Computed values

crystal	case	functional	remark	diffusion cross section at 100 eV [Å²]	diffusion cross section at 300 eV [Å²]	diffusion cross section at 1000 eV [Å²]	diffusion cross section at 3000 eV [Å²]
single gas-phase pair of neutral Fe and Tc atoms	lowest state found, classical two-body scattering using the repulsive portion of V(R), COM collision energy	scalar-relativistic LDA	not checked against measurements	3.51	2.32	1.35	0.720